Relaxed structures from a DFT study of a C vacancy near the interface of nitrided SiO2 on the polar faces of 4H-SiC

They can include metastable forms and reference structures, such as a clean host or a free molecule. Learned potentials proposed many of the starting structures, and made any amorphous part.

A periodic cell (C82H3N13O62Si122, charge +2), relaxed in HSE06:
282
Lattice="11.0972 0 0 -0.4268 11.089 0 -0.4669 -0.38 26.8402" pbc="T T T"
C 7.987 0.715 0.555
C 2.03 2.061 0.724
C 3.351 7.273 0.73
C 0.233 7.946 0.695
C 10.127 2.956 0.81
N 5.011 1.377 0.933
C 1.213 5.068 0.881
N 8.351 8.768 0.903
N 5.425 9.528 0.896
N 10.542 10.973 0.911
N 7.086 3.665 0.967
N 4.217 4.321 0.974
N 9.196 5.849 1.009
O 6.339 6.611 0.971
N 2.461 10.246 0.957
Si 9.731 1.143 1.331
Si 10.058 9.291 1.315
Si 7.111 10.024 1.293
Si 1.578 0.323 1.387
Si 6.679 1.908 1.365
Si 3.762 2.584 1.379
Si 0.765 3.337 1.447
Si 5.027 7.88 1.402
Si 2.014 8.556 1.373
Si 4.137 10.758 1.393
Si 8.783 4.148 1.461
Si 5.83 4.749 1.49
Si 2.937 5.524 1.468
Si -0.165 6.263 1.489
Si 8.05 7.104 1.454
C 9.686 1.145 3.223
C 6.714 1.879 3.243
C 4.994 7.792 3.25
C 1.998 8.504 3.25
C 10.125 9.245 3.214
C 7.133 10.045 3.201
C 1.581 0.385 3.261
C 3.715 2.609 3.259
C 0.747 3.342 3.303
C 8.831 4.102 3.311
C 5.859 4.866 3.307
C 2.882 5.574 3.315
C -0.127 6.295 3.326
C 7.966 7.07 3.292
C 4.148 10.745 3.263
Si 6.28 0.159 3.899
Si 3.288 0.882 3.908
Si 0.302 1.613 3.904
Si 8.412 2.364 3.909
Si 5.426 3.099 3.913
Si 2.451 3.837 3.935
Si 10.55 4.567 3.944
Si 4.573 6.079 3.947
Si 1.586 6.796 3.933
Si 9.692 7.551 3.926
Si 6.703 8.323 3.906
Si 3.703 9.03 3.906
Si 0.722 9.748 3.894
Si 8.844 10.501 3.867
Si 7.565 5.341 3.952
C 6.278 0.152 5.786
C 3.292 0.886 5.79
C 0.301 1.616 5.783
C 8.413 2.362 5.788
C 5.434 3.11 5.788
C 2.448 3.844 5.804
C 10.549 4.579 5.809
C 7.557 5.337 5.813
C 4.58 6.075 5.81
C 1.586 6.8 5.808
C 9.685 7.547 5.798
C 6.696 8.296 5.788
C 3.71 9.017 5.791
C 0.726 9.745 5.778
C 8.838 10.49 5.759
Si 1.582 0.38 6.41
Si 9.692 1.12 6.407
Si 6.709 1.873 6.429
Si 3.728 2.612 6.424
Si 0.736 3.343 6.423
Si 8.835 4.093 6.422
Si 5.852 4.835 6.442
Si 2.873 5.572 6.434
Si -0.13 6.313 6.426
Si 7.98 7.062 6.44
Si 4.994 7.797 6.441
Si 2.005 8.523 6.441
Si 10.117 9.269 6.426
Si 7.131 10.015 6.424
Si 4.142 10.744 6.43
C 1.585 0.374 8.28
C 9.69 1.114 8.274
C 6.706 1.874 8.307
C 3.735 2.614 8.291
C 0.737 3.347 8.292
C 8.827 4.099 8.283
C 5.848 4.832 8.316
C 2.878 5.572 8.3
C -0.134 6.319 8.291
C 7.981 7.055 8.318
C 4.992 7.788 8.317
C 2.005 8.521 8.326
C 10.119 9.27 8.308
C 7.127 10.006 8.305
C 4.14 10.738 8.314
Si -0.116 -0.095 8.943
Si 7.987 0.641 8.942
Si 4.998 1.377 8.947
Si 2.036 2.088 8.893
Si 10.093 2.847 8.873
Si 7.132 3.603 8.946
Si 1.163 5.106 8.899
Si 9.268 5.814 8.944
Si 8.413 8.784 8.949
Si 4.144 4.337 8.959
Si 6.272 6.557 8.956
Si 3.287 7.289 8.968
Si 0.291 8.032 8.962
Si 5.42 9.507 8.956
Si 2.429 10.246 8.963
C 2.046 2.076 10.746
C 10.084 2.844 10.714
C -0.109 -0.088 10.839
C 7.988 0.643 10.83
C 4.992 1.376 10.833
C 7.139 3.607 10.831
C 1.165 5.118 10.752
C 9.271 5.81 10.836
C 6.275 6.554 10.842
C 8.414 8.789 10.834
C 5.413 9.493 10.847
C 4.147 4.338 10.857
C 3.279 7.279 10.866
C 0.278 8.026 10.861
C 2.422 10.238 10.865
Si 0.732 3.343 11.146
Si 9.709 1.153 11.44
Si 6.7 1.882 11.443
Si 8.866 4.072 11.444
Si 7.99 7.057 11.441
Si 1.589 0.404 11.507
Si 3.704 2.609 11.465
Si 5.865 4.83 11.484
Si 2.844 5.549 11.497
Si -0.121 6.285 11.495
Si 4.985 7.76 11.5
Si 1.983 8.505 11.491
Si 10.117 9.29 11.481
Si 7.119 10.009 11.457
Si 4.139 10.735 11.463
C 0.734 3.336 12.867
C 9.727 1.179 13.334
C 6.684 1.892 13.307
C 7.998 7.067 13.302
C 7.11 10.017 13.337
C 4.136 10.719 13.347
C 3.687 2.62 13.367
C 8.903 4.058 13.357
C 5.905 4.839 13.393
C 2.825 5.509 13.429
C -0.13 6.259 13.442
C 4.968 7.729 13.416
C 1.965 8.493 13.372
C 10.11 9.319 13.386
C 1.589 0.424 13.488
Si 6.255 0.168 13.939
Si 0.358 1.848 13.891
Si 8.406 2.365 13.924
Si 2.21 3.742 13.884
Si -0.373 4.388 13.897
Si 7.664 5.339 13.923
Si 3.683 8.991 13.928
Si 8.802 10.562 13.943
Si 3.332 0.896 13.998
Si 5.421 3.134 13.986
Si 9.676 7.59 13.959
Si 6.699 8.273 13.97
Si 4.553 5.968 14.057
Si 1.566 6.739 14.078
Si 0.715 9.751 14.068
C 0.735 3.305 15.18
H 6.713 8.272 15.449
O 7.954 5.462 15.537
O 3.483 8.952 15.549
O 3.637 0.974 15.619
O 8.388 2.196 15.562
O 8.552 10.744 15.577
N 6.301 0.415 15.681
N 5.374 3.105 15.747
O 4.56 5.68 15.698
N 9.502 7.781 15.674
N 0.73 9.433 15.814
N 1.632 6.805 15.855
Si 7.921 0.759 16.18
Si 5.055 1.465 16.274
H 0.719 3.275 16.267
Si 2.127 8.448 16.277
Si 8.994 6.32 16.427
Si 5.016 4.493 16.727
O 10.366 5.446 16.688
Si -0.62 8.779 16.699
Si 0.612 6.263 17.161
O 6.126 5.156 17.725
O 0.027 7.682 17.724
O 7.915 0.863 17.764
O 3.92 3.929 17.829
O 8.242 6.741 17.768
O 2.578 8.438 17.809
O 9.779 9.695 17.839
O 4.893 1.503 17.89
Si 6.887 6.327 18.523
O 1.16 5.658 18.594
Si 3.987 2.575 18.72
O 5.971 7.651 18.703
O 0.267 0.665 18.859
O 2.506 1.99 18.969
Si 10.004 10.475 19.225
Si 7.616 0.364 19.252
Si 2.46 8.859 19.339
O 6.029 10.319 19.315
O 2.063 10.422 19.388
Si 1.717 0.743 19.573
Si 5.525 8.823 19.72
O 8.99 -0.253 19.796
O 7.447 5.8 19.952
Si 0.693 6.381 19.997
O 3.938 8.764 19.976
O 7.382 1.699 20.139
O 10.159 6.178 20.147
O 1.426 7.842 20.086
O 4.631 2.764 20.189
O -0.39 9.819 20.578
Si 8.817 5.475 20.736
O 8.914 3.85 20.873
O 6.182 8.44 21.148
O 1.433 0.863 21.185
Si 7.906 2.663 21.331
O 1.231 5.677 21.378
Si 5.133 2.538 21.686
Si 0.216 10.678 21.827
O 6.529 3.336 21.91
O 5.436 1.013 22.15
O 8.595 6.06 22.24
O 7.676 10.305 22.214
O 8.615 1.775 22.492
Si 6.597 9.163 22.502
O 3.97 3.046 22.696
O 10.555 0.056 22.803
O 1.267 9.898 22.803
Si 8.992 0.29 23.013
Si 1.325 5.745 22.966
O 5.341 9.787 23.298
Si 5.296 0.215 23.546
O 1.804 4.297 23.485
Si 7.829 6.578 23.516
O 2.476 6.783 23.482
O 7.201 8.028 23.452
O -0.015 6.143 23.764
O 3.738 0.197 23.901
Si 3.113 3.52 23.945
O 6.573 5.53 23.87
Si 2.041 10.341 24.15
Si 5.137 5.762 24.398
O 8.634 0.011 24.589
O 4.179 4.575 24.691
O 4.662 7.227 24.701
O 6.15 0.872 24.778
O 8.723 6.596 24.83
Si 3.012 7.496 24.814
O 2.605 9.018 24.895
O 1.515 0.086 25.15
O 2.628 2.475 25.05
Si 10.201 6.055 25.116
O -0.057 2.145 25.228
O 8.273 2.377 25.362
Si 7.61 0.87 25.511
O 9.996 4.478 25.468
Si 1.404 1.606 25.697
Si 9.739 2.914 25.831
O -0.219 7.139 26.146
O 2.645 6.696 26.166
H 0.798 4.684 26.633

A periodic cell (C82H3N13O62Si122, charge +2), relaxed in HSE06:
282
Lattice="11.0972 0 0 -0.4268 11.089 0 -0.4669 -0.38 26.8402" pbc="T T T"
O 6.124 6.077 0.309
C 7.988 0.704 0.528
C 2.014 2.052 0.711
C 3.266 7.273 0.685
C 0.23 7.955 0.681
C 10.132 2.961 0.76
C 1.221 5.052 0.845
N 4.992 1.388 0.918
N 7.098 3.58 0.92
N 8.384 8.798 0.866
N 5.387 9.596 0.871
N 10.545 10.992 0.885
N 4.148 4.249 0.962
N 9.264 5.835 0.978
N 2.44 10.258 0.952
Si 9.725 1.155 1.294
Si 6.68 1.884 1.336
Si 5.803 4.693 1.298
Si 10.092 9.332 1.285
Si 7.104 10.046 1.264
Si 1.567 0.343 1.369
Si 3.723 2.572 1.367
Si 0.759 3.327 1.417
Si 8.776 4.114 1.413
Si 2.933 5.492 1.436
Si 4.805 8.053 1.377
Si 1.972 8.584 1.377
Si 4.102 10.815 1.375
Si -0.108 6.249 1.459
Si 8.321 7.173 1.457
C 1.569 0.39 3.247
C 9.681 1.15 3.191
C 6.704 1.871 3.216
C 3.699 2.6 3.248
C 5.855 4.878 3.174
C 7.937 7.064 3.22
C 4.986 7.791 3.18
C 1.985 8.512 3.245
C 10.123 9.253 3.187
C 7.124 10.049 3.165
C 4.132 10.754 3.246
C 0.737 3.343 3.277
C 8.824 4.099 3.265
C 2.871 5.572 3.282
C -0.123 6.293 3.298
Si 8.836 10.51 3.84
Si 6.266 0.165 3.879
Si 3.273 0.889 3.903
Si 0.292 1.618 3.885
Si 8.401 2.362 3.878
Si 5.417 3.11 3.855
Si 2.441 3.834 3.913
Si 10.541 4.564 3.915
Si 7.542 5.321 3.881
Si 4.572 6.062 3.878
Si 1.587 6.794 3.917
Si 9.714 7.557 3.896
Si 6.69 8.337 3.85
Si 3.679 9.05 3.89
Si 0.714 9.76 3.887
C 5.427 3.118 5.742
C 6.687 8.295 5.736
C 8.828 10.492 5.731
C 6.268 0.152 5.763
C 3.283 0.885 5.779
C 0.292 1.618 5.764
C 8.405 2.363 5.758
C 2.438 3.845 5.781
C 10.538 4.578 5.78
C 7.544 5.337 5.753
C 4.576 6.074 5.754
C 1.579 6.8 5.787
C 9.671 7.546 5.763
C 3.706 9.016 5.767
C 0.717 9.746 5.765
Si 1.572 0.383 6.4
Si 9.682 1.123 6.386
Si 6.699 1.879 6.399
Si 3.723 2.616 6.399
Si 0.727 3.345 6.404
Si 8.822 4.095 6.39
Si 5.844 4.836 6.405
Si 2.87 5.571 6.407
Si -0.137 6.309 6.402
Si 7.964 7.056 6.402
Si 4.989 7.791 6.408
Si 1.996 8.522 6.425
Si 10.106 9.273 6.406
Si 7.122 10.014 6.397
Si 4.135 10.746 6.415
C 1.576 0.374 8.266
C 9.68 1.113 8.252
C 6.696 1.875 8.279
C 3.729 2.615 8.268
C 0.729 3.348 8.271
C 8.816 4.101 8.252
C 5.84 4.832 8.283
C 2.874 5.573 8.274
C -0.143 6.32 8.266
C 7.971 7.053 8.283
C 4.986 7.785 8.287
C 1.999 8.521 8.307
C 10.109 9.268 8.285
C 7.118 10.003 8.278
C 4.132 10.736 8.296
Si -0.125 -0.095 8.927
Si 7.976 0.64 8.92
Si 4.99 1.377 8.931
Si 2.029 2.089 8.877
Si 10.083 2.849 8.852
Si 7.122 3.603 8.923
Si 4.138 4.337 8.94
Si 1.158 5.107 8.88
Si 9.259 5.814 8.921
Si 6.264 6.555 8.934
Si 0.283 8.031 8.945
Si 8.403 8.781 8.928
Si 5.412 9.503 8.938
Si 3.281 7.288 8.951
Si 2.421 10.245 8.952
C 2.04 2.075 10.73
C 10.076 2.845 10.693
C 1.159 5.119 10.734
C -0.117 -0.09 10.823
C 7.978 0.642 10.808
C 4.984 1.373 10.817
C 7.13 3.606 10.81
C 4.14 4.337 10.841
C 9.264 5.809 10.815
C 6.268 6.552 10.822
C 3.273 7.277 10.849
C 0.271 8.025 10.843
C 8.406 8.787 10.813
C 5.405 9.49 10.829
C 2.415 10.236 10.853
Si 0.725 3.343 11.131
Si 9.7 1.152 11.422
Si 6.691 1.881 11.431
Si 8.857 4.072 11.428
Si 7.983 7.056 11.428
Si 7.11 10.008 11.442
Si 1.582 0.403 11.498
Si 3.697 2.608 11.456
Si 5.858 4.829 11.473
Si 2.838 5.548 11.49
Si -0.129 6.284 11.485
Si 4.978 7.757 11.489
Si 1.976 8.501 11.483
Si 10.11 9.287 11.468
Si 4.132 10.733 11.456
C 0.727 3.336 12.851
C 9.719 1.177 13.313
C 6.675 1.891 13.296
C 8.895 4.056 13.341
C 7.992 7.067 13.287
C 7.101 10.018 13.321
C 4.129 10.716 13.342
C 3.681 2.618 13.359
C 5.9 4.837 13.382
C 2.819 5.507 13.427
C -0.138 6.257 13.433
C 4.96 7.726 13.405
C 1.957 8.486 13.364
C 10.104 9.316 13.371
C 1.584 0.421 13.48
Si 6.248 0.169 13.938
Si 0.35 1.846 13.876
Si 8.4 2.362 13.912
Si 2.202 3.739 13.875
Si -0.381 4.386 13.886
Si 7.659 5.34 13.916
Si 3.673 8.985 13.925
Si 8.797 10.559 13.925
Si 3.329 0.895 14.001
Si 5.414 3.133 13.986
Si 9.667 7.59 13.959
Si 6.692 8.273 13.957
Si 4.551 5.964 14.062
Si 1.555 6.732 14.088
Si 0.708 9.745 14.064
C 0.724 3.3 15.165
H 6.707 8.274 15.436
O 8.389 2.188 15.548
O 7.956 5.467 15.525
O 3.47 8.938 15.545
O 3.642 0.977 15.621
O 8.552 10.736 15.556
N 6.299 0.42 15.679
N 5.371 3.108 15.746
O 4.575 5.678 15.703
N 9.491 7.786 15.673
N 0.723 9.425 15.807
N 1.616 6.792 15.868
Si 7.926 0.751 16.173
Si 5.056 1.474 16.292
H 0.706 3.27 16.252
Si 2.115 8.434 16.283
Si 8.993 6.318 16.43
Si 5.032 4.494 16.745
O 10.365 5.442 16.681
Si -0.63 8.787 16.705
Si 0.593 6.262 17.198
O 6.163 5.127 17.736
O 0.003 7.686 17.729
O 7.948 0.832 17.753
O 8.261 6.721 17.784
O 2.556 8.412 17.813
O 9.8 9.724 17.847
O 4.914 1.533 17.913
O 3.934 3.937 17.851
O 1.09 5.655 18.65
Si 6.924 6.287 18.564
O 5.988 7.601 18.716
Si 4.01 2.597 18.772
O 0.276 0.676 18.913
O 2.539 1.976 19.002
Si 7.622 0.332 19.238
Si 2.454 8.835 19.349
O 6.036 10.284 19.269
Si 10.017 10.476 19.258
O 2.062 10.401 19.381
Si 1.742 0.731 19.604
Si 5.532 8.794 19.707
O 8.988 -0.279 19.817
O 7.503 5.758 19.982
O 3.943 8.74 19.953
O 7.377 1.673 20.107
Si 0.702 6.353 20.098
O 1.413 7.832 20.107
O 4.614 2.829 20.258
O 10.178 6.146 20.386
O -0.374 9.816 20.606
O 8.974 3.765 20.893
Si 8.803 5.395 20.876
O 6.195 8.435 21.124
O 1.49 0.828 21.221
Si 7.939 2.588 21.323
O 1.378 5.669 21.427
Si 5.172 2.613 21.75
O 6.613 3.332 21.912
Si 0.266 10.646 21.862
O 5.443 1.054 22.133
O 7.832 10.053 22.309
O 8.394 5.807 22.405
O 8.589 1.615 22.451
Si 6.603 9.047 22.529
O 1.316 9.855 22.833
O 10.618 0.034 22.851
O 4.155 3.164 22.874
Si 9.038 0.17 23.025
Si 1.526 5.796 23.016
O 5.393 9.817 23.27
Si 5.325 0.234 23.514
O 2.662 6.87 23.488
O 6.959 7.811 23.465
O 2.008 4.397 23.636
Si 7.723 6.443 23.708
O 0.149 6.186 23.771
O 3.771 0.211 23.88
Si 3.317 3.632 24.149
Si 2.109 10.323 24.165
O 8.664 -0.024 24.614
O 6.697 5.492 24.57
O 6.177 0.887 24.757
O 8.882 6.808 24.755
Si 3.163 7.506 24.869
O 2.741 9.043 24.932
O 1.567 0.09 25.148
O 2.71 2.479 25.104
O 4.295 4.567 25.07
Si 10.281 6.117 25.053
O 0.003 2.2 25.201
O 4.741 7.189 25.157
O 8.32 2.376 25.31
O 9.986 4.535 25.409
Si 5.361 5.709 25.415
Si 7.636 0.88 25.472
Si 1.456 1.621 25.666
Si 9.773 2.953 25.767
O 2.488 6.745 26.162
O -0.173 7.161 26.158
H 0.802 4.671 26.597

A periodic cell (C82H3N13O62Si122, charge +1, net moment 1 μB), relaxed in HSE06:
282
Lattice="11.0972 0 0 -0.4268 11.089 0 -0.4669 -0.38 26.8402" pbc="T T T"
O 6.093 5.863 0.107
C 7.998 0.717 0.545
C 2.008 2.05 0.717
C 3.338 7.284 0.722
C 0.245 7.966 0.691
C 10.129 2.977 0.779
N 4.994 1.394 0.936
N 7.105 3.549 0.938
C 1.206 5.078 0.863
N 8.409 8.855 0.882
N 5.406 9.648 0.887
N 10.555 11.004 0.904
N 4.119 4.23 0.958
N 9.2 5.875 0.998
N 2.453 10.263 0.965
Si 5.789 4.659 1.238
Si 9.733 1.167 1.308
Si 10.094 9.337 1.299
Si 7.118 10.063 1.273
Si 1.574 0.34 1.382
Si 6.685 1.878 1.355
Si 3.715 2.566 1.375
Si 0.759 3.345 1.424
Si 8.762 4.145 1.419
Si 2.937 5.509 1.442
Si 8.142 7.213 1.442
Si 4.991 8.02 1.375
Si 2.015 8.574 1.376
Si 4.12 10.81 1.389
Si -0.159 6.274 1.466
C 5.856 4.896 3.143
C 9.684 1.161 3.206
C 6.706 1.875 3.235
C 4.987 7.821 3.227
C 10.13 9.265 3.206
C 7.13 10.061 3.187
C 1.576 0.398 3.262
C 3.699 2.606 3.259
C 0.739 3.354 3.287
C 8.822 4.112 3.276
C 2.875 5.58 3.293
C -0.129 6.307 3.309
C 7.962 7.095 3.271
C 1.993 8.519 3.252
C 4.135 10.762 3.266
Si 5.421 3.127 3.846
Si 8.841 10.517 3.849
Si 6.269 0.169 3.891
Si 3.28 0.894 3.911
Si 0.297 1.628 3.89
Si 8.402 2.375 3.882
Si 2.444 3.846 3.916
Si 10.539 4.579 3.916
Si 7.541 5.349 3.875
Si 4.581 6.085 3.871
Si 1.587 6.804 3.914
Si 9.702 7.568 3.906
Si 6.695 8.344 3.877
Si 3.692 9.049 3.897
Si 0.72 9.764 3.891
C 5.429 3.133 5.743
C 8.832 10.503 5.746
C 6.27 0.162 5.779
C 3.286 0.896 5.792
C 0.295 1.629 5.773
C 8.408 2.374 5.767
C 2.439 3.855 5.789
C 10.54 4.59 5.788
C 7.543 5.348 5.76
C 4.581 6.083 5.759
C 1.581 6.81 5.793
C 9.68 7.559 5.782
C 6.692 8.31 5.766
C 3.705 9.028 5.784
C 0.721 9.757 5.776
Si 1.575 0.393 6.402
Si 9.685 1.134 6.389
Si 6.7 1.891 6.399
Si 3.726 2.628 6.398
Si 0.728 3.357 6.404
Si 8.822 4.108 6.389
Si 5.846 4.849 6.404
Si 2.874 5.583 6.404
Si -0.135 6.322 6.405
Si 7.97 7.069 6.406
Si 4.99 7.803 6.412
Si 1.999 8.532 6.428
Si 10.111 9.282 6.411
Si 7.125 10.026 6.407
Si 4.136 10.754 6.421
C 1.577 0.384 8.273
C 9.682 1.125 8.261
C 6.697 1.887 8.286
C 3.732 2.626 8.273
C 0.73 3.358 8.278
C 8.817 4.112 8.258
C 5.842 4.843 8.289
C 2.876 5.583 8.279
C -0.14 6.329 8.275
C 7.974 7.062 8.294
C 4.987 7.794 8.297
C 1.999 8.53 8.316
C 10.112 9.279 8.296
C 7.12 10.015 8.292
C 4.133 10.747 8.307
Si -0.124 -0.085 8.93
Si 7.978 0.652 8.923
Si 4.991 1.388 8.932
Si 2.031 2.099 8.877
Si 10.084 2.86 8.853
Si 7.124 3.614 8.924
Si 4.14 4.348 8.939
Si 1.16 5.117 8.881
Si 9.261 5.823 8.924
Si 6.266 6.565 8.936
Si 0.285 8.04 8.948
Si 8.405 8.79 8.931
Si 5.413 9.513 8.941
Si 3.282 7.297 8.953
Si 2.422 10.254 8.953
C 2.04 2.084 10.734
C 10.077 2.854 10.698
C 1.16 5.127 10.739
C -0.117 -0.081 10.829
C 7.979 0.652 10.814
C 4.985 1.383 10.822
C 7.13 3.615 10.815
C 4.141 4.346 10.845
C 9.265 5.818 10.821
C 6.268 6.561 10.828
C 8.407 8.795 10.82
C 5.406 9.498 10.835
C 3.273 7.286 10.855
C 0.271 8.033 10.85
C 2.415 10.244 10.858
Si 0.726 3.352 11.132
Si 9.7 1.162 11.424
Si 6.692 1.891 11.431
Si 8.858 4.081 11.429
Si 7.984 7.064 11.429
Si 7.111 10.017 11.442
Si 1.582 0.411 11.497
Si 3.698 2.617 11.454
Si 5.858 4.838 11.473
Si 2.839 5.557 11.489
Si -0.129 6.293 11.485
Si 4.979 7.766 11.49
Si 1.976 8.509 11.484
Si 10.11 9.296 11.469
Si 4.132 10.741 11.455
C 0.726 3.343 12.854
C 9.719 1.185 13.318
C 6.675 1.899 13.298
C 8.894 4.064 13.346
C 7.991 7.074 13.291
C 7.102 10.025 13.324
C 4.128 10.723 13.343
C 3.68 2.626 13.36
C 5.899 4.844 13.385
C 2.818 5.514 13.427
C -0.139 6.265 13.436
C 4.96 7.733 13.41
C 1.957 8.494 13.368
C 10.104 9.324 13.376
C 1.583 0.429 13.482
Si 6.248 0.175 13.934
Si 0.35 1.854 13.878
Si 8.399 2.369 13.915
Si 2.202 3.747 13.875
Si -0.382 4.394 13.887
Si 7.657 5.347 13.916
Si 3.673 8.993 13.926
Si 8.797 10.567 13.927
Si 3.327 0.901 13.996
Si 5.414 3.139 13.984
Si 9.666 7.598 13.959
Si 6.692 8.28 13.959
Si 4.548 5.971 14.061
Si 1.554 6.739 14.085
Si 0.708 9.754 14.065
C 0.724 3.309 15.168
H 6.707 8.283 15.438
O 7.948 5.475 15.528
O 3.469 8.945 15.547
O 3.637 0.98 15.617
O 8.385 2.195 15.552
O 8.552 10.744 15.56
N 6.298 0.421 15.676
N 5.37 3.11 15.744
O 4.566 5.678 15.702
N 9.488 7.794 15.674
N 0.723 9.432 15.809
N 1.612 6.798 15.866
Si 7.923 0.756 16.174
Si 5.053 1.473 16.282
H 0.707 3.279 16.255
Si 2.114 8.439 16.282
Si 8.983 6.329 16.432
Si 5.022 4.493 16.741
O 10.354 5.451 16.684
Si -0.631 8.793 16.705
Si 0.589 6.267 17.192
O 6.148 5.133 17.732
O 0.001 7.69 17.727
O 7.938 0.838 17.754
O 3.925 3.927 17.843
O 8.241 6.737 17.779
O 2.558 8.41 17.811
O 9.8 9.727 17.849
O 4.902 1.518 17.899
O 1.092 5.658 18.638
Si 6.905 6.296 18.559
O 5.964 7.606 18.716
Si 3.998 2.581 18.756
O 0.254 0.686 18.919
O 2.521 1.972 18.985
Si 7.607 0.331 19.237
Si 2.44 8.839 19.346
O 6.017 10.288 19.257
Si 10.005 10.478 19.263
O 2.041 10.402 19.361
Si 1.725 0.732 19.602
Si 5.516 8.802 19.712
O 8.542 10.796 19.81
O 7.482 5.763 19.973
O 3.927 8.751 19.959
O 7.363 1.667 20.11
Si 0.684 6.357 20.083
O 1.397 7.836 20.094
O 4.621 2.787 20.229
O 10.157 6.143 20.331
O -0.385 9.822 20.61
O 8.94 3.766 20.874
Si 8.791 5.398 20.854
O 6.188 8.451 21.123
O 1.486 0.827 21.217
Si 7.911 2.591 21.328
O 1.332 5.677 21.418
Si 5.143 2.572 21.735
O 6.572 3.317 21.91
Si 0.257 10.651 21.871
O 5.441 1.025 22.142
O 7.818 10.079 22.302
O 8.422 5.826 22.377
O 8.578 1.631 22.454
Si 6.606 9.052 22.534
O 10.604 0.05 22.846
O 4.047 3.094 22.787
O 1.303 9.854 22.834
Si 9.024 0.186 23.036
Si 1.46 5.774 23.016
O 5.394 9.801 23.288
O 6.998 7.816 23.446
Si 5.32 0.216 23.534
O 2.605 6.82 23.503
O 1.905 4.337 23.572
Si 7.709 6.417 23.682
O 0.087 6.179 23.765
O 3.764 0.184 23.889
Si 3.224 3.578 24.07
Si 2.101 10.296 24.179
O 6.639 5.424 24.409
O 8.651 -0.019 24.617
O 6.171 0.88 24.768
O 8.825 6.741 24.786
O 4.217 4.523 24.928
Si 3.16 7.461 24.867
O 2.736 9.002 24.911
O 2.654 2.437 25.053
Si 10.252 6.105 25.079
O 4.743 7.126 25.057
O 1.553 0.052 25.162
O -0.032 2.154 25.213
O 8.309 2.375 25.32
Si 5.321 5.618 25.3
O 9.996 4.515 25.424
Si 7.629 0.88 25.498
Si 1.427 1.588 25.676
Si 9.763 2.942 25.791
O 2.541 6.725 26.191
O -0.187 7.164 26.154
H 0.791 4.694 26.615
